DFT results

The reaction MoO2(acac)2 → MoO2(acac)* + acac* (MoO2(acac)2 = bis(acetylacetonato)dioxomolybdenum) on hydroxylated ZrO$_2$($\bar{1}$11) in the monoclinic phase, with 4.5 bridging OH/nm² (cell footprint 1.33 nm²) was studied in ωB97M-V//r2SCAN+rVV10 (remark: not checked against measurements; other bonds change too), where its ΔE$_r$ for forming the adsorbed products from the non-interacting reactants, with the surface annealed equals -3.14 eV.
Within rev-vdW-DF2//r2SCAN+rVV10, the reaction O-H* + Hf(MeCp)2Me(OMe) → O-Hf(MeCp)2Me* + MeOH (Hf(MeCp)2Me(OMe) = methoxo(methyl)bis(methylcyclopentadienyl)hafnium) on amorphous InGaZnO$_4$ with 6.9×10¹⁴ OH/cm² (cell footprint 1.16 nm²) (remark: r2SCAN+rVV10 missed its lab check on barriers; one patch of a glass that a learned potential made; the slab has a lower form) is found to have a transition-state energy relative to the adsorbed state of 0.54 eV and an apparent barrier (transition state vs. separated reactants) of -0.82 eV.
Within transition-state theory on r2SCAN+rVV10, the reaction [C8H17O3P]H* + HfCl4 → [C8H17O3P]HfCl3* + HCl at a full inhibitor layer of octylphosphonic acid (bound by OctPO3H2 → PC8H18O3* + ½ H2; 5.4 per nm²), less one molecule per cell, on clean W(110) surface (A = 1.48 nm², P = 10 Pa) (remark: not checked against measurements; from a constrained structure, not a true saddle; the final products' energy is unknown; the reference layer relaxed to a lower form; the top may be a constrained point on the way into the layer; with estimated vibrations) is found to have a log10 of the net rate per site in s⁻¹ at 150 °C, ignoring competing reactions of -32.4, a log10 of the net rate per site in s⁻¹ at 250 °C, ignoring competing reactions of -26.4 and a log10 of the net rate per site in s⁻¹ at 350 °C, ignoring competing reactions of -22.3.
Within transition-state theory on r2SCAN+rVV10, tetrakis(dimethylamido)hafnium adsorbed on a full inhibitor layer of 1-hexene (bound by BuCHCH2 → C6H11* + ½ H2; 4.4 per nm²) on bare Ru(0001) (1.57 nm² cell) (remark: not checked against measurements; with estimated vibrations) is found to have a log10 of the molecular desorption rate constant in s⁻¹ at 150 °C of 11.7.
Within RPBE//r2SCAN+rVV10, the reaction MoF6 → MoF5* + F* on clean Rh(111) surface (cell footprint 0.99 nm²) (remark: not checked against measurements; its electronic state is in doubt; r2SCAN+rVV10's magnetism here may be an artefact) is found to have a ΔE$_r$ for forming the adsorbed products from the non-interacting reactants, with the surface annealed of 1.00 eV.
Within r2SCAN+rVV10, H2 adsorbed on HfO$_2$ (amorphous, 6.7 OH/nm²) with the adsorbate from O-H* + Ru(PhEt)(Et-chd) → O-Ru(PhEt)(Et-chd·H)* (cell footprint 1.19 nm²) (remark: not checked against measurements; one patch of a glass that a learned potential made; the precursor's own reaction is doubtful) is found to have a molecular adsorption energy (negative if bound) of -0.14 eV.
Bis(ethylcyclopentadienyl)ruthenium adsorbed on a full inhibitor layer of p-toluidine (bound by toluidine → C7H8N* + ½ H2; 4.0 per nm²), less one molecule per cell, on clean Cu(111) surface (cell footprint 1.48 nm²) was studied in optB88-vdW//r2SCAN+rVV10 (remark: not checked against measurements), where its molecular adsorption energy (negative if bound) equals -1.02 eV.
The reaction MoOCl4 → MoOCl3* + Cl* (opening one of the surface's Si-Ge bonds) on Si0.5Ge0.5(100)-(2×1), with one H on each dimer atom (1.22 nm² cell) was studied in HSE06-D3(BJ)//r2SCAN+rVV10 (remark: r2SCAN+rVV10 missed its lab check on barriers; a lower path may exist; a spin crossing wasn't calculated; a structure isn't fully relaxed; its electronic state is in doubt; one random arrangement of the alloy; other bonds change too), where its apparent barrier (transition state vs. separated reactants) equals -0.24 eV.
The reaction Mo(MeCp)(CO)2(NO) → Mo(MeCp)(CO)(NO)* + CO (Mo(MeCp)(CO)2(NO) = dicarbonyl(methylcyclopentadienyl)(nitrosyl)molybdenum) at a full inhibitor layer of (dimethylamino)trimethylsilane (bound by SiMe3(NMe2) + H* → SiC3H9* + C2H7N; 2.8 per nm²) on amorphous SiO$_2$ with 4.1×10¹⁴ OH/cm² (cell footprint 1.45 nm²) was studied in HSE06-D3(BJ)//r2SCAN+rVV10 (remark: not checked against measurements; one patch of a glass that a learned potential made; the slab has a lower form), where its apparent barrier (transition state vs. separated reactants) equals 1.91 eV, its transition-state energy relative to the adsorbed state equals 2.55 eV, its shift of the transition-state energy by the inhibitor, inhibited less uninhibited surface, each at its best site equals 1.12 eV, its adsorbed-product state energy with respect to the isolated reactants equals 1.49 eV and its reaction energy between isolated reactants and isolated products equals 1.63 eV.
The reaction [C6H12BO2]* + MoO2Cl2 → Cl* + [C6H12BO2]MoO2Cl* at a full inhibitor layer of pinacolborane (bound by HBpin → BC6H12O2* + ½ H2; 2.6 per nm²) on bare Mo(110) (1.54 nm² cell, gas at 10 Pa) was studied in transition-state theory on r2SCAN+rVV10 (remark: not checked against measurements; from a constrained structure, not a true saddle; the adsorbed precursor is ionized, so this holds only at about one per cell; the top may be a constrained point on the way into the layer; with estimated vibrations), where its log10 of the net rate per site in s⁻¹ at 250 °C, ignoring competing reactions equals -1.8, its log10 of the net rate per site in s⁻¹ at 400 °C, ignoring competing reactions equals -1.5 and its log10 of the net rate per site in s⁻¹ at 550 °C, ignoring competing reactions equals -1.3.
Within optB88-vdW//r2SCAN+rVV10, the reaction O-H* + Ru(cymene)(chd) → O-Ru(chd)(cymene·H)* (Ru(cymene)(chd) = (1,3-cyclohexadiene)(p-cymene)ruthenium) on H/O/TiN(111) with a full O layer on the next-layer N sites and an H:O ratio of 1:3, H sitting on O (cell footprint 0.93 nm²) (remark: r2SCAN+rVV10 missed its lab check on barriers; crowded by its periodic images; from a constrained structure, not a true saddle) is found to have a transition-state energy relative to the adsorbed state of 1.20 eV.
The reaction Hf(NMe2)4 → Hf(NMe2)3* + NMe2* (Hf(NMe2)4 = tetrakis(dimethylamido)hafnium) at a full inhibitor layer of butanethiol (bound by BuSH → C4H9S* + H*; 4.4 per nm²) on bare NiSi(010), in the setting Pnma, whose b is the shortest axis (1.13 nm² cell, gas at 10 Pa) was studied in transition-state theory on r2SCAN+rVV10 (remark: not checked against measurements; crowded by its periodic images; from a constrained structure, not a true saddle; the slab has a lower form; with estimated vibrations), where its log10 A (s⁻¹), reaction from the adsorbed state, 250 °C equals 8.2 and its lg(k/s⁻¹) for the reaction starting from the adsorbed state, 250 °C equals -38.4.
Within transition-state theory on optB88-vdW//r2SCAN+rVV10, the reaction HfCp(NMe2)3 → Hf(C5H5)(NMe2)2* + NMe2* (HfCp(NMe2)3 = (cyclopentadienyl)tris(dimethylamido)hafnium) on NiAl (110), bare (A = 0.92 nm², P = 10 Pa) (remark: r2SCAN+rVV10 missed its lab check on sticking probabilities; crowded by its periodic images; the product can fall back, so it assumes a further step that takes 1 s; the saddle may be that of another motion) is found to have a log10 of the net rate per site in s⁻¹ at 150 °C, ignoring competing reactions of -8.0, a log10 of the net rate per site in s⁻¹ at 250 °C, ignoring competing reactions of -10.1, a log10 of the net rate per site in s⁻¹ at 350 °C, ignoring competing reactions of -11.5 and a log10 of the net rate per site in s⁻¹ at 450 °C, ignoring competing reactions of -12.5.
Within r2SCAN+rVV10, the reaction Ru(EtCp)2 → C14H17Ru* + H* (by C-H scission; Ru(EtCp)2 = bis(ethylcyclopentadienyl)ruthenium) on clean Ta(110) surface (cell footprint 1.23 nm²) (remark: this method missed its lab check on barriers) is found to have an apparent barrier (transition state vs. separated reactants) of -3.69 eV.
Within r2SCAN+rVV10, the reaction Ru(tmm)(CO)3 → C7H5O3Ru* + H* (by C-H scission, and then H2O leaves to the gas; Ru(tmm)(CO)3 = tricarbonyl(trimethylenemethane)ruthenium) at a full inhibitor layer of (dimethylamino)trimethylsilane (bound by SiMe3(NMe2) + H* → SiC3H9* + C2H7N; 2.8 per nm²) on Co native oxide surface model: wurtzite CoO(0001), 5.7 OH/nm², all bridging (cell footprint 1.40 nm²) (remark: not checked against measurements) is found to have an adsorbed-product state energy with respect to the isolated reactants of 2.31 eV and a reaction energy between isolated reactants and isolated products of 3.47 eV.
Within transition-state theory on r2SCAN+rVV10, the reaction [C6H17N2Si]* + Ru(EtCp)2 → EtCp* + [C6H17N2Si]Ru(EtCp)* (Ru(EtCp)2 = bis(ethylcyclopentadienyl)ruthenium) at a full inhibitor layer of bis(dimethylamino)dimethylsilane (bound by SiMe2(NMe2)2 → SiC6H17N2* + ½ H2; 0.7 per nm²) on clean Co(0001) surface (A = 1.47 nm², P = 10 Pa) (remark: not checked against measurements; from a constrained structure, not a true saddle; with estimated vibrations) is found to have a lg(k/s⁻¹) for the reaction starting from the adsorbed state, 250 °C of -9.1.